Simulation summary

hybrid DFT (HSE06) gives Ca2GaSrZn8 in R-3m an atomic volume of 19.8 Å^3/atom.
hybrid DFT (HSE06) gives the (110) surface of YRhPdIn in F-43m (9.4 Å film) a vacuum work function of 3.60 eV.